Si-H cleavage by HF(aq) in SiH(OH)2-H (3 further explicit waters, etchant at 1 mol/L, associative path) was studied in ωB97M-V/C-PCM//B3LYP-D4 (remark: this method missed its lab check; the change with temperature is unreliable), where its log10 of the per-bond transition state theory rate in s⁻¹ at 80 °C in 1 M etchant equals 0.8. Within r²SCAN-D4/SMD//B3LYP-D4, the F⁻/NH4⁺-driven aqueous cleavage of the Si-O bond in the SiO_xN_y model cluster Si(NH2)2(OH)-OSiH3 (3 further explicit waters, etchant at 1 mol/L, its parts already together, associative path) (remark: this method missed its lab check; the change with temperature is unreliable; probably overstates the barrier, as another protonated group would leave first) is found to have a per-bond log10 TST rate (rate in s⁻¹) for 1 M preassociated etchant at T = 80 °C of 2.2. oxidation of the Ge-Ge bond of cluster-model germanium, Ge(GeH3)2(OH)-GeH3, by H2O2 with added HF in water (3 further explicit waters, etchant at 1 mol/L, its parts already together, multistep oxidation) was studied in LC-ωPBE-D3(BJ)/SMD//B3LYP-D4 (remark: this method missed its lab check; the change with temperature is unreliable; ωB97M-V's barriers for Ge and SiGe are far above those from measured etch rates), where its per-bond log10 TST rate (rate in s⁻¹) for 1 M preassociated etchant at T = 80 °C equals -11.6. Within DLPNO-CCSD(T)/CBS//B3LYP-D4 plus ωB97M-V/SMD solvation, rupture of the silicon–oxygen bond of the low-k organosilicate model compound Si(CH3)(OH)2-OSiH3 by HF in an aqueous medium (no further explicit waters, etchant at 1 mol/L, associative path) (remark: this method missed its lab check; the change with temperature is unreliable) is found to have a log10 of the per-bond transition state theory rate in s⁻¹ at 80 °C in 1 M etchant of -4.1. attack of H2O2 on the oxidized hafnium nitride surface model HfF3-NHHf(OH)3 in water that cleaves Hf–N and leaves O–O intact (3 further explicit waters, etchant at 1 mol/L, a path on which the metal first binds the new group) was studied in r²SCAN-D4/SMD//B3LYP-D4 (remark: this method missed its lab check; the change with temperature is unreliable; the metal has fewer neighbors than in many solids, so may react far more easily than its film; the metal may hold too few waters; ωB97M-V's barriers on metals are below measured ones; forms with a further bridge, which can be much lower, were left out), where its log10 of the per-bond transition state theory rate in s⁻¹ at 80 °C in 1 M etchant equals 3.3. Within PBE0-D3(BJ)/SMD//B3LYP-D4, the aqueous cleavage of the Si-O bond of SiH2(GeH3)-OH (a cluster model of SiGe) by HF (3 further explicit waters, etchant at 1 mol/L, associative path) (remark: this method missed its lab check; the change with temperature is unreliable) is found to have a log10 of the per-bond transition state theory rate in s⁻¹ at 80 °C in 1 M etchant of 3.2. the aqueous cleavage of the Ti-N bond of Ti(OH)3-NHTi(OH)3 (a cluster model of the oxidised surface of a nitride of Ti) by HF2⁻ with NH4⁺ (3 further explicit waters, etchant at 1 mol/L, its parts already together, a path on which the metal first binds the new group) was studied in PBE0-D3(BJ)/SMD//B3LYP-D4 (remark: this method missed its lab check; the change with temperature is unreliable; rough, as its top isn't a saddle; the metal has fewer neighbors than in many solids, so may react far more easily than its film; the metal may hold too few waters; ωB97M-V's barriers on metals are below measured ones; forms with a further bridge, which can be much lower, were left out), where its per-bond log10 TST rate (rate in s⁻¹) for 1 M preassociated etchant at T = 80 °C equals 9.1. the reaction in water in which H2O2 oxidizes the Si–H bond of SiH(SiH3)2–H (a molecular model of silicon) (1 further explicit water, etchant at 1 mol/L, multistep oxidation) was studied in PBE0-D3(BJ)/SMD//B3LYP-D4 (remark: this method missed its lab check; the change with temperature is unreliable), where its log10 of the per-bond transition state theory rate in s⁻¹ at 80 °C in 1 M etchant equals -10.0. Si–Si bond breaking by NH3 attack on Si(SiH3)2(OH)-SiH3 in water (cluster model for Si) (3 further explicit waters, etchant at 1 mol/L, associative path) was studied in r²SCAN-D4/SMD//B3LYP-D4 (remark: this method missed its lab check; the change with temperature is unreliable; rough, as its top isn't a saddle), where its log10 of the per-bond transition state theory rate in s⁻¹ at 80 °C in 1 M etchant equals -6.3. Within r²SCAN-D4/SMD//B3LYP-D4, the splitting of MoO2(OH)-OMoO2OH (model cluster for MoO3) at its Mo–O bond by the HF2⁻ anion together with the NH4⁺ cation in aqueous medium (3 further explicit waters, etchant at 1 mol/L, its parts already together, a path on which the metal first binds the new group) (remark: this method missed its lab check; the change with temperature is unreliable; a lower path may exist; the metal has fewer neighbors than in many solids, so may react far more easily than its film; the metal may hold too few waters; ωB97M-V's barriers on metals are below measured ones; forms with a further bridge, which can be much lower, were left out) is found to have a per-bond log10 TST rate (rate in s⁻¹) for 1 M preassociated etchant at T = 80 °C of 8.6. the SiF3-NHSi(OH)3 + H3PO4 reaction in water (Si–N bond breaking, silicon nitride cluster model) (3 further explicit waters, etchant at 1 mol/L, associative path) was studied in PBE0-D3(BJ)/SMD//B3LYP-D4 (remark: this method missed its lab check; the change with temperature is unreliable; another path, with a much lower barrier, may be taken instead; ωB97M-V's Si-N barriers are far below those from measured etch rates), where its log10 of the per-bond transition state theory rate in s⁻¹ at 80 °C in 1 M etchant equals 7.5 and its log10 of the per-bond transition state theory rate in s⁻¹ at 160 °C in 1 M etchant equals 6.3. the aqueous oxidation of the Si-H bond of SiH3-H by H2O2 with HF (3 further explicit waters, etchant at 1 mol/L, its parts already together, one-step oxidation) was studied in ωB97M-V/C-PCM//B3LYP-D4 (remark: this method missed its lab check; the change with temperature is unreliable), where its per-bond log10 TST rate (rate in s⁻¹) for 1 M preassociated etchant at T = 80 °C equals -9.5. the aqueous cleavage of the Si-N bond of SiF3-NHSiH3 (a cluster model of silicon nitride) by acid hydrolysis with H3O⁺ (1 further explicit water, etchant at 1 mol/L, associative path) was studied in PBE0-D3(BJ)/SMD//B3LYP-D4 (remark: this method missed its lab check; the change with temperature is unreliable; with so few waters the barrier may be far off; ωB97M-V's Si-N barriers are far below those from measured etch rates), where its log10 of the per-bond transition state theory rate in s⁻¹ at 80 °C in 1 M etchant equals 3.7 and its log10 of the per-bond transition state theory rate in s⁻¹ at 160 °C in 1 M etchant equals 4.2. H3O⁺-mediated Si–O bond hydrolysis in SiF3–OSi(OH)3 (SiO2 cluster model) in aqueous solution (no further explicit waters, etchant at 1 mol/L, associative path) was studied in PBE0-D3(BJ)/SMD//B3LYP-D4 (remark: this method missed its lab check; the change with temperature is unreliable; with so few waters the barrier may be far off), where its log10 of the per-bond transition state theory rate in s⁻¹ at 80 °C in 1 M etchant equals -4.5 and its log10 of the per-bond transition state theory rate in s⁻¹ at 160 °C in 1 M etchant equals -2.4. the aqueous cleavage of the Si-O bond of Si(OH)2F-OSiH3 (a cluster model of SiO2) by HF (2 further explicit waters, etchant at 1 mol/L, associative path) was studied in PBE0-D3(BJ)/SMD//B3LYP-D4 (remark: this method missed its lab check; the change with temperature is unreliable), where its log10 of the per-bond transition state theory rate in s⁻¹ at 80 °C in 1 M etchant equals 4.1. Within PBE0-D3(BJ)/SMD//B3LYP-D4, the aqueous cleavage of the Zn-O bond of Zn(OH)(H2O)2-OSn(OH)3 (a cluster model of an oxide of In, Ga, Zn or Sn, such as IGZO or ITO) by water (3 further explicit waters, in pure water, hydrolysis) (remark: this method missed its lab check; the change with temperature is unreliable; the metal has fewer neighbors than in many solids, so may react far more easily than its film; the metal may hold too few waters; ωB97M-V's barriers on metals are below measured ones; forms with a further bridge, which can be much lower, were left out) is found to have a common logarithm of the transition-state theory (TST) rate per bond per second in pure water at 80 °C of 7.6 and a common logarithm of the transition-state theory (TST) rate per bond per second in pure water at 160 °C of 8.7.